Simulation summary

Within PBEsol, Ni3Sn2Bi2 (Cm) (-1% biaxial strain in the (010) plane) is found to have a maximum first-shell Bi–neighbour separation r_max of 2.775 Å and a strain perpendicular to the (010) plane of 0.981 %.